Simulation summary

r2SCAN run on NdSe2 (space group P4/nmm) finished: mean Bader basin volume (Nd) = 18.9 Å³, mean Bader basin volume (Se) = 27.7 Å³
r²SCAN+U+rVV10 run on C4H9Li2MoNO9 (space group C2/m) finished: mean Bader basin volume (Li) = 3.1 Å³, mean Bader basin volume (Mo) = 9.2 Å³, mean Bader basin volume (C) = 6.5 Å³, mean Bader basin volume (O) = 15.5 Å³, mean Bader basin volume (N) = 10.1 Å³, mean Bader basin volume (H) = 3.8 Å³
r²SCAN+rVV10 run on Sn4AsTe2Se (space group P2/m) finished: mean Bader basin volume (Sn) = 24.0 Å³, mean Bader basin volume (As) = 27.9 Å³, mean Bader basin volume (Te) = 35.5 Å³, mean Bader basin volume (Se) = 29.2 Å³
r2SCAN run on Zn6Hf2Y (space group P6/mmm) finished: mean Bader basin volume (Y) = 15.3 Å³, mean Bader basin volume (Hf) = 16.3 Å³, mean Bader basin volume (Zn) = 18.2 Å³
r²SCAN+rVV10 run on C15H15F2N3O4S (space group P-1) finished: mean Bader basin volume (C) = 9.6 Å³, mean Bader basin volume (H) = 5.8 Å³, mean Bader basin volume (O) = 17.3 Å³, mean Bader basin volume (N) = 11.6 Å³, mean Bader basin volume (S) = 17.9 Å³, mean Bader basin volume (F) = 14.9 Å³
r2SCAN run on Ru2Sc3Y (space group P4/mmm) finished: mean Bader basin volume (Y) = 32.6 Å³, mean Bader basin volume (Sc) = 12.3 Å³, mean Bader basin volume (Ru) = 26.8 Å³
r2SCAN run on AlBiO3 (space group Pnma) finished: mean Bader basin volume (Bi) = 15.6 Å³, mean Bader basin volume (Al) = 3.2 Å³, mean Bader basin volume (O) = 11.8 Å³
r2SCAN run on Ga3Ni4MgY2 (space group P-4m2) finished: mean Bader basin volume (Y) = 15.6 Å³, mean Bader basin volume (Mg) = 5.9 Å³, mean Bader basin volume (Ni) = 18.4 Å³, mean Bader basin volume (Ga) = 18.0 Å³
r2SCAN run on CaLa2Ru (space group R3m) finished: mean Bader basin volume (Ca) = 44.5 Å³, mean Bader basin volume (La) = 33.9 Å³, mean Bader basin volume (Ru) = 31.3 Å³
r2SCAN run on SnAg3Mg3 (space group P6_3/m) finished: mean Bader basin volume (Mg) = 7.0 Å³, mean Bader basin volume (Ag) = 24.2 Å³, mean Bader basin volume (Sn) = 42.7 Å³
r2SCAN run on Y2Co15Cu2 (space group R-3m) finished: mean Bader basin volume (Y) = 14.2 Å³, mean Bader basin volume (Co) = 12.7 Å³, mean Bader basin volume (Cu) = 11.8 Å³
r2SCAN run on CrMn2B4 (space group Immm) finished: mean Bader basin volume (Cr) = 8.1 Å³, mean Bader basin volume (Mn) = 9.0 Å³, mean Bader basin volume (B) = 7.6 Å³